Relaxed structures from a DFT study of H on N's site at the threading mixed (a+c) dislocation in AlN (P63mc)

They can include metastable forms and reference structures, such as a clean host or a free molecule. Learned potentials proposed many of the starting structures, and made any amorphous part.

The defect in the dipole's cell (Al336HN335, charge +2), relaxed in r2SCAN:
672
Lattice="18.421 -18.8895 1.8583 18.7425 18.8895 -2.6399 0 0 9.9566" pbc="T T T"
N 22.894 11.653 -1.552
N 16.71 11.736 -1.482
Al 27.512 7.233 -1.385
N 19.829 11.698 -1.435
N 15.298 14.484 -1.388
Al 25.948 9.853 -1.265
N 18.451 14.424 -1.261
N 21.545 14.376 -1.292
Al 24.452 7.207 -1.067
Al 13.504 9.927 -1.147
Al 26.102 4.582 -1.027
Al 15.12 7.195 -0.999
Al 22.882 9.871 -1.001
Al 24.462 12.519 -1.025
N 20.363 17.097 -0.988
N 17.265 17.163 -0.979
Al 18.27 7.21 -0.886
Al 21.379 7.2 -0.908
Al 16.662 9.911 -0.946
Al 19.792 9.893 -0.897
Al 15.145 12.633 -0.945
Al 27.901 2.023 -0.754
Al 16.845 4.511 -0.797
Al 19.972 4.517 -0.766
Al 23.058 4.519 -0.835
Al 18.299 12.597 -0.807
Al 21.405 12.568 -0.831
Al 31.361 1.294 -0.668
Al 24.848 1.85 -0.656
Al 29.58 -0.486 -0.555
Al 34.458 0.98 -0.65
Al 18.687 1.818 -0.574
Al 21.773 1.818 -0.593
Al 16.941 15.329 -0.618
Al 20.059 15.28 -0.589
Al 23.589 -0.883 -0.37
Al 26.655 -0.806 -0.379
N 31.775 4.632 -0.329
Al 18.885 18.004 -0.286
Al 25.46 -3.574 -0.093
Al 9.434 0.451 -0.076
Al 33.378 3.724 -0.128
N 30.413 -4.289 0.008
Al 6.54 0.773 0.048
N 7.09 4.41 -0.016
Al 28.652 -3.487 0.13
Al 3.479 0.862 0.054
Al 27.193 -6.261 0.201
Al 13.18 -3.678 0.233
N 8.839 7.096 0.307
Al 5.425 3.533 0.385
N 10.375 4.266 0.481
N 29.095 4.577 0.542
N 27.466 7.229 0.491
N 10.413 9.914 0.468
Al 30.362 -6.157 0.561
N 8.715 -4.666 0.628
Al 8.618 3.429 0.6
N 25.908 9.873 0.619
Al 11.769 -6.362 0.711
Al 7.197 6.202 0.703
N 11.971 7.111 0.658
N 7.178 -7.284 0.791
N 24.437 7.203 0.821
N 13.526 9.94 0.77
N 32.611 -1.635 0.877
N 26.083 4.549 0.855
Al 29.045 6.41 0.948
N 15.135 7.188 0.914
N 22.859 9.883 0.891
N 24.411 12.556 0.862
Al 10.264 -9.007 0.99
Al 10.269 -3.866 0.993
Al 32.198 -3.5 1.037
Al 30.651 3.681 0.996
N 13.686 4.406 0.965
Al 10.367 6.116 1.046
N 18.28 7.205 1.018
N 21.38 7.197 0.988
N 16.668 9.923 0.961
N 19.785 9.903 1.003
N 15.151 12.67 0.966
N 27.948 1.921 1.142
N 16.867 4.492 1.111
N 19.99 4.503 1.135
N 23.066 4.504 1.06
Al 27.48 9.007 1.052
N 18.282 12.62 1.096
N 21.371 12.594 1.065
Al 8.744 -6.409 1.202
N 5.813 -4.58 1.159
N 24.88 1.823 1.244
N 31.225 1.797 1.154
Al 11.943 8.962 1.202
N 29.576 -0.56 1.337
N 34.406 1.045 1.262
N 12.503 1.606 1.328
N 15.613 1.76 1.315
N 18.713 1.799 1.328
N 21.802 1.801 1.308
Al 25.999 6.344 1.333
N 20.003 15.316 1.312
N 16.892 15.358 1.287
Al 27.617 3.711 1.431
Al 13.564 6.251 1.42
Al 24.416 8.985 1.378
Al 13.522 11.767 1.366
N 7.783 -1.97 1.492
N 20.537 -0.908 1.539
N 23.618 -0.902 1.529
N 26.672 -0.843 1.517
Al 12.168 3.434 1.542
Al 15.084 9.013 1.461
Al 22.91 11.651 1.537
N 4.708 -1.84 1.595
N 11.315 -1.336 1.628
N 14.356 -0.997 1.634
N 17.448 -0.919 1.571
Al 34.23 -0.804 1.596
Al 16.723 6.31 1.598
Al 19.848 6.309 1.637
Al 22.938 6.306 1.552
Al 18.228 9.009 1.58
Al 21.337 8.989 1.554
Al 16.695 11.72 1.589
Al 19.828 11.685 1.643
N 18.835 18.045 1.611
N 22.312 -14.392 1.709
N 19.189 -14.343 1.725
Al 7.376 -3.751 1.721
N 22.359 -3.62 1.744
Al 15.33 3.579 1.719
Al 24.622 3.633 1.659
Al 15.255 14.445 1.673
N 19.256 -3.614 1.759
N 25.492 -3.596 1.816
Al 31.245 -0.897 1.843
N 9.408 0.482 1.787
Al 18.46 3.612 1.779
Al 21.558 3.61 1.76
N 33.362 3.836 1.762
Al 18.433 14.387 1.811
Al 21.533 14.353 1.791
Al 18.818 -17.986 1.937
N 16.133 -14.266 1.892
N 20.929 -11.689 1.873
N 24.079 -11.74 1.933
N 22.555 -9.022 1.939
N 20.949 -6.318 1.881
N 24.076 -6.325 1.926
N 16.182 -3.633 1.866
N 6.546 0.813 1.938
Al 23.37 0.913 1.95
Al 26.454 0.979 1.895
Al 29.538 1.253 1.904
N 17.831 -11.643 1.97
N 19.435 -8.991 1.96
N 17.852 -6.306 1.964
Al 4.385 -3.65 1.971
N 28.672 -3.475 2.024
Al 14.131 0.832 2.01
N 3.489 0.891 1.953
Al 17.203 0.897 1.993
Al 20.287 0.905 1.981
Al 32.973 2.056 2.018
N 16.346 -8.976 2.132
N 25.701 -9.031 2.065
N 27.226 -6.266 2.11
N 13.155 -3.758 2.1
Al 17.278 17.109 2.09
Al 20.351 17.065 2.088
Al 20.723 -15.301 2.208
N 14.784 -6.337 2.187
Al 19.024 -1.802 2.213
Al 22.106 -1.804 2.193
Al 25.187 -1.775 2.209
Al 28.249 -1.66 2.207
Al 11.17 0.521 2.173
Al 17.651 -15.261 2.292
N 14.76 -11.611 2.252
Al 15.952 -1.822 2.284
Al 9.479 -1.485 2.329
Al 6.332 -1.022 2.271
Al 3.228 -0.931 2.325
N 5.445 3.567 2.291
Al 19.373 -12.58 2.448
Al 22.474 -12.621 2.424
Al 20.823 -4.508 2.384
Al 23.941 -4.506 2.412
Al 12.9 -1.966 2.392
Al 20.988 -9.903 2.514
N 13.269 -8.968 2.452
Al 19.413 -7.197 2.528
Al 22.513 -7.215 2.501
N 30.41 -6.14 2.483
Al 17.748 -4.502 2.456
N 8.63 3.432 2.489
Al 16.321 -12.524 2.645
Al 17.907 -9.872 2.619
Al 24.109 -9.936 2.561
Al 25.651 -7.205 2.611
N 11.717 -6.34 2.589
Al 27.116 -4.43 2.564
Al 8.184 1.589 2.645
Al 5.099 1.738 2.65
N 7.226 6.222 2.612
N 11.72 -11.59 2.686
Al 16.352 -7.193 2.694
Al 14.723 -4.544 2.654
Al 2.011 1.796 2.651
Al 27.25 -9.955 2.758
N 10.14 -3.661 2.765
N 28.95 6.455 2.811
N 8.86 8.93 2.816
Al 14.844 -9.841 2.88
N 10.21 -8.994 2.869
Al 28.801 -7.134 2.876
N 32.145 -3.424 2.939
N 30.479 3.878 2.86
Al 32.104 4.779 2.852
N 27.423 9.003 2.938
Al 13.281 -12.496 3.016
Al 13.301 -7.195 3.013
Al 7.098 4.37 3.047
N 10.423 6.121 2.969
N 8.687 -6.362 3.081
Al 11.702 -4.546 3.101
Al 30.429 -4.324 3.086
N 11.979 8.957 3.119
N 25.95 6.314 3.227
Al 11.797 -9.836 3.281
N 27.523 3.683 3.296
N 13.591 6.24 3.331
N 24.379 8.967 3.268
N 13.546 11.787 3.282
N 12.148 3.447 3.434
N 22.903 6.279 3.448
Al 8.812 7.08 3.368
N 15.1 9.017 3.371
N 22.891 11.656 3.427
Al 10.264 -7.237 3.454
N 34.202 -0.774 3.489
Al 28.957 4.77 3.475
N 16.72 6.298 3.504
N 19.827 6.293 3.537
N 18.225 9.011 3.483
N 21.319 8.982 3.45
Al 10.386 9.9 3.53
N 16.703 11.746 3.497
N 19.826 11.699 3.543
N 7.274 -3.667 3.587
N 31.285 -0.599 3.636
N 15.31 3.56 3.625
N 24.564 3.592 3.555
Al 10.426 4.292 3.568
Al 27.475 7.288 3.616
N 15.274 14.518 3.593
Al 8.831 -4.621 3.746
N 18.43 3.587 3.683
N 21.516 3.579 3.66
Al 11.954 7.117 3.718
Al 25.935 9.872 3.718
N 18.448 14.423 3.716
N 21.543 14.377 3.687
N 18.813 -17.951 3.838
N 26.44 0.949 3.794
N 29.56 1.316 3.816
Al 13.504 9.93 3.831
Al 7.221 -7.257 3.888
N 4.314 -3.604 3.863
N 14.105 0.799 3.905
N 17.17 0.865 3.893
N 20.25 0.872 3.882
N 23.336 0.876 3.85
N 32.987 2.044 3.906
Al 24.438 7.214 3.911
Al 32.667 -1.7 4.009
N 11.15 0.553 4.049
Al 13.663 4.448 4.027
Al 26.052 4.586 3.975
Al 15.119 7.197 3.979
Al 16.658 9.917 4.031
Al 22.876 9.875 3.978
Al 24.456 12.527 3.955
Al 15.136 12.65 4.031
N 20.367 17.098 3.99
N 17.279 17.158 3.994
N 20.736 -15.276 4.11
N 18.987 -1.834 4.112
N 22.073 -1.836 4.094
N 25.167 -1.806 4.111
N 28.238 -1.693 4.095
Al 23.037 4.522 4.149
Al 18.266 7.212 4.093
Al 21.373 7.203 4.071
Al 19.789 9.895 4.082
Al 21.402 12.569 4.147
N 17.653 -15.232 4.185
N 15.912 -1.86 4.18
N 9.422 -1.384 4.232
N 6.271 -0.969 4.174
N 3.169 -0.885 4.225
Al 27.883 2.032 4.223
Al 16.843 4.512 4.182
Al 19.965 4.518 4.213
Al 18.297 12.599 4.173
N 19.371 -12.563 4.345
N 22.485 -12.599 4.327
Al 5.827 -4.599 4.256
N 17.709 -4.527 4.349
N 20.797 -4.529 4.284
N 23.932 -4.523 4.319
N 12.881 -2.02 4.271
Al 34.481 0.971 4.314
Al 31.437 1.137 4.32
Al 24.842 1.847 4.32
N 20.983 -9.896 4.413
N 19.39 -7.205 4.424
N 22.507 -7.221 4.405
Al 12.503 1.672 4.398
Al 15.595 1.791 4.39
Al 18.686 1.818 4.404
Al 21.77 1.818 4.385
Al 16.942 15.332 4.361
Al 20.058 15.281 4.389
N 16.307 -12.498 4.53
N 17.887 -9.864 4.511
N 24.121 -9.928 4.468
N 25.666 -7.212 4.524
N 14.663 -4.578 4.538
N 27.126 -4.453 4.481
Al 29.552 -0.532 4.474
N 8.131 1.651 4.536
N 5.054 1.784 4.55
Al 17.34 -17.039 4.564
N 16.313 -7.199 4.581
Al 7.732 -2.043 4.591
Al 17.428 -0.893 4.649
Al 20.509 -0.891 4.617
Al 23.585 -0.884 4.61
Al 26.645 -0.81 4.608
N 1.963 1.837 4.551
Al 4.683 -1.872 4.672
Al 11.288 -1.212 4.723
Al 14.342 -0.952 4.71
N 32.085 4.774 4.692
Al 18.891 18.005 4.693
Al 19.247 -14.373 4.805
Al 22.343 -14.421 4.782
N 14.815 -9.822 4.762
N 28.84 -7.139 4.794
Al 19.241 -3.594 4.838
Al 22.332 -3.604 4.818
Al 30.653 3.674 4.763
N 13.264 -12.413 4.89
N 13.244 -7.217 4.896
Al 25.459 -3.576 4.885
Al 9.435 0.451 4.901
Al 33.503 3.703 4.916
Al 16.232 -14.293 4.968
Al 24.079 -11.753 5.002
Al 20.953 -11.7 4.951
Al 19.453 -8.984 5.042
Al 22.551 -9.02 5.014
Al 17.861 -6.284 5.047
Al 20.941 -6.304 4.959
Al 24.054 -6.314 4.999
N 11.618 -4.623 4.97
N 30.401 -4.282 4.98
Al 16.181 -3.602 4.95
Al 6.541 0.773 5.026
Al 3.482 0.86 5.032
N 7.093 4.41 4.963
Al 17.886 -11.647 5.06
Al 25.68 -9.036 5.132
Al 28.648 -3.497 5.12
N 11.749 -9.847 5.161
Al 16.39 -8.952 5.22
Al 27.192 -6.263 5.179
Al 13.181 -3.676 5.211
Al 14.854 -11.57 5.332
N 10.205 -7.265 5.333
Al 14.809 -6.306 5.28
N 8.84 7.096 5.286
Al 5.429 3.532 5.364
N 29.16 4.546 5.381
N 10.414 9.914 5.446
Al 13.325 -8.954 5.55
Al 30.363 -6.147 5.54
N 10.377 4.265 5.46
N 27.508 7.21 5.494
N 8.714 -4.659 5.607
Al 8.62 3.429 5.579
N 11.972 7.112 5.636
N 25.92 9.864 5.603
Al 11.769 -6.356 5.689
Al 7.199 6.202 5.681
N 13.527 9.94 5.748
Al 11.807 -11.571 5.794
N 7.17 -7.269 5.77
N 24.447 7.199 5.798
N 24.415 12.553 5.842
N 32.615 -1.579 5.897
N 13.687 4.407 5.944
N 26.125 4.543 5.855
Al 29.103 6.35 5.908
N 15.136 7.188 5.892
N 16.669 9.922 5.939
N 22.863 9.881 5.87
N 15.155 12.671 5.94
Al 10.258 -8.996 5.963
Al 10.269 -3.859 5.973
N 23.076 4.504 6.042
Al 10.368 6.117 6.024
N 18.282 7.205 5.997
N 21.385 7.196 5.967
Al 27.498 8.997 6.034
N 19.787 9.902 5.982
N 21.373 12.593 6.044
N 5.811 -4.574 6.138
Al 32.198 -3.433 6.076
N 27.929 1.948 6.108
N 16.868 4.492 6.09
N 19.994 4.503 6.114
N 18.284 12.621 6.076
Al 8.742 -6.402 6.181
N 34.457 1.037 6.221
N 31.346 1.456 6.203
N 24.878 1.819 6.216
Al 11.944 8.962 6.181
N 29.564 -0.595 6.332
N 12.503 1.606 6.306
N 15.613 1.76 6.294
N 18.713 1.799 6.306
N 21.803 1.801 6.285
Al 26.014 6.342 6.312
Al 13.526 11.768 6.342
N 20.005 15.317 6.29
N 16.898 15.362 6.265
Al 27.71 3.75 6.416
Al 13.564 6.251 6.399
Al 15.085 9.013 6.439
Al 24.421 8.981 6.356
N 17.301 -17.003 6.461
N 7.783 -1.967 6.471
N 17.448 -0.919 6.55
N 20.537 -0.908 6.518
N 23.618 -0.901 6.509
N 26.677 -0.842 6.503
Al 12.168 3.434 6.521
Al 22.946 6.306 6.533
Al 21.34 8.988 6.533
Al 22.912 11.65 6.515
N 4.709 -1.837 6.573
N 11.314 -1.337 6.606
N 14.356 -0.997 6.612
Al 34.259 -0.802 6.582
Al 24.642 3.631 6.632
Al 16.725 6.31 6.577
Al 19.851 6.309 6.616
Al 18.229 9.008 6.558
Al 16.697 11.718 6.565
Al 19.829 11.685 6.622
N 18.834 18.047 6.59
N 22.32 -14.392 6.687
N 19.214 -14.342 6.701
Al 7.375 -3.747 6.7
N 19.257 -3.612 6.738
N 22.359 -3.62 6.722
Al 15.331 3.579 6.697
Al 21.565 3.611 6.739
Al 15.269 14.442 6.656
N 16.183 -3.632 6.844
N 25.492 -3.597 6.794
Al 31.317 -0.537 6.762
N 9.409 0.483 6.765
Al 29.495 1.243 6.827
Al 18.463 3.612 6.757
N 33.357 3.769 6.792
Al 18.436 14.389 6.79
Al 21.535 14.353 6.769
Al 18.825 -17.989 6.912
N 16.194 -14.27 6.853
N 20.936 -11.688 6.851
N 24.082 -11.74 6.911
N 19.441 -8.988 6.939
N 22.557 -9.021 6.918
N 17.856 -6.301 6.942
N 20.951 -6.316 6.86
N 24.076 -6.324 6.904
Al 4.382 -3.646 6.95
N 6.548 0.815 6.916
N 3.493 0.893 6.931
Al 23.371 0.915 6.928
Al 26.453 0.987 6.872
N 17.848 -11.638 6.95
N 25.701 -9.032 7.043
N 28.668 -3.492 7.015
Al 14.131 0.832 6.988
Al 17.203 0.898 6.971
Al 20.287 0.906 6.959
Al 33.02 1.99 7.01
N 16.36 -8.963 7.109
N 27.224 -6.27 7.089
N 13.155 -3.758 7.078
Al 17.271 17.115 7.074
Al 20.349 17.067 7.066
Al 20.737 -15.303 7.188
N 14.8 -11.572 7.217
N 14.787 -6.335 7.164
Al 19.025 -1.801 7.192
Al 22.106 -1.804 7.171
Al 25.191 -1.774 7.187
Al 28.268 -1.672 7.196
Al 11.17 0.521 7.151
Al 17.69 -15.265 7.268
Al 15.952 -1.821 7.262
Al 9.477 -1.479 7.307
Al 6.331 -1.02 7.25
Al 3.229 -0.929 7.303
N 5.444 3.568 7.271
Al 19.384 -12.58 7.428
Al 22.478 -12.621 7.403
N 13.279 -8.963 7.433
Al 17.75 -4.499 7.435
Al 20.823 -4.507 7.362
Al 23.941 -4.505 7.39
Al 12.899 -1.967 7.371
Al 20.991 -9.903 7.492
Al 24.11 -9.936 7.539
Al 19.415 -7.195 7.506
Al 22.513 -7.215 7.48
N 30.412 -6.138 7.463
Al 27.112 -4.436 7.545
N 8.63 3.433 7.468
Al 16.337 -12.522 7.612
Al 17.913 -9.869 7.597
Al 25.651 -7.207 7.59
N 11.719 -6.341 7.567
Al 14.724 -4.543 7.632
Al 8.184 1.59 7.624
Al 5.1 1.739 7.629
Al 2.015 1.797 7.631
H 30.397 3.927 7.583
N 7.225 6.222 7.591
N 11.76 -11.598 7.667
Al 27.251 -9.955 7.736
Al 16.357 -7.186 7.673
N 10.141 -3.663 7.747
Al 31.941 4.646 7.741
N 10.217 -8.998 7.843
N 29.014 6.309 7.8
N 8.859 8.93 7.794
Al 14.862 -9.825 7.86
Al 28.802 -7.134 7.853
N 10.423 6.121 7.947
N 27.447 8.965 7.917
Al 13.347 -12.432 8.04
Al 13.304 -7.193 7.991
N 32.161 -3.426 7.957
Al 7.098 4.371 8.025
N 8.69 -6.365 8.059
Al 11.703 -4.548 8.079
Al 30.433 -4.321 8.065
N 11.979 8.956 8.097
N 25.962 6.305 8.194
N 24.385 8.96 8.245
Al 11.803 -9.839 8.251
N 27.642 3.698 8.299
N 13.592 6.239 8.309
Al 8.811 7.08 8.346
N 15.101 9.014 8.349
N 13.549 11.783 8.26
Al 10.267 -7.241 8.43
N 12.148 3.446 8.413
N 22.912 6.278 8.427
N 21.323 8.98 8.428
N 34.205 -0.764 8.469
N 24.599 3.59 8.524
Al 10.426 4.292 8.546
N 16.722 6.297 8.482
N 19.832 6.292 8.516
N 18.228 9.008 8.462
Al 10.385 9.899 8.508
N 7.275 -3.667 8.566
N 31.302 -0.501 8.621
N 15.311 3.56 8.604
N 21.529 3.579 8.638
Al 29.144 4.668 8.649
Al 8.832 -4.623 8.723
N 29.531 1.351 8.706
N 18.434 3.587 8.661
Al 11.954 7.116 8.696
N 18.824 -17.95 8.815
N 4.315 -3.605 8.841
N 23.34 0.88 8.83
N 26.442 0.96 8.774
Al 7.225 -7.262 8.866
Al 32.628 -1.671 8.934
N 14.105 0.798 8.884
N 17.171 0.864 8.871
N 20.252 0.873 8.86
N 32.989 2.045 8.883
N 11.151 0.552 9.027
Al 13.663 4.447 9.005
N 20.734 -15.275 9.091
N 18.987 -1.835 9.091
N 22.076 -1.835 9.072
N 25.174 -1.803 9.089
N 28.263 -1.68 9.086
N 17.644 -15.232 9.168
Al 5.828 -4.6 9.234
N 12.88 -2.022 9.25
N 15.912 -1.862 9.158
N 9.421 -1.382 9.209
N 6.27 -0.968 9.153
N 3.168 -0.884 9.203
N 19.368 -12.565 9.325
N 22.484 -12.598 9.306
N 17.707 -4.531 9.329
N 20.797 -4.53 9.262
N 23.933 -4.522 9.298
N 20.981 -9.897 9.392
N 24.121 -9.928 9.447
N 19.387 -7.207 9.402
N 22.506 -7.22 9.383
Al 12.504 1.672 9.376
Al 15.595 1.79 9.368
Al 17.353 -17.042 9.549
N 16.293 -12.516 9.503
N 17.882 -9.871 9.49
N 25.666 -7.211 9.503
N 14.662 -4.582 9.517
N 27.128 -4.451 9.461
N 8.13 1.652 9.515
N 1.958 1.837 9.531
N 5.052 1.784 9.528
N 16.308 -7.21 9.562
Al 7.732 -2.043 9.569
Al 17.428 -0.894 9.627
Al 20.51 -0.891 9.595
N 14.805 -9.857 9.748
Al 4.683 -1.872 9.651
Al 11.288 -1.212 9.701
Al 14.341 -0.953 9.688
Al 19.239 -14.373 9.786
Al 22.341 -14.42 9.762
N 28.84 -7.14 9.772
Al 19.239 -3.596 9.816
Al 22.333 -3.604 9.796
N 13.246 -12.488 9.911
Al 20.949 -11.7 9.93
N 13.244 -7.228 9.875
Al 20.94 -6.306 9.938
N 11.62 -4.629 9.949
Al 16.18 -3.604 9.929
Al 16.207 -14.303 9.97
Al 24.077 -11.753 9.98
Al 17.874 -11.655 10.035
Al 19.448 -8.987 10.021
Al 22.55 -9.02 9.992
Al 17.857 -6.29 10.027
Al 24.054 -6.313 9.977
N 11.747 -9.87 10.133
Al 25.68 -9.035 10.111
Al 16.38 -8.968 10.201
Al 14.838 -11.615 10.331
N 10.208 -7.277 10.31
Al 14.806 -6.311 10.26
Al 13.319 -8.968 10.526
Al 11.802 -11.59 10.775
N 17.291 -17.003 11.448
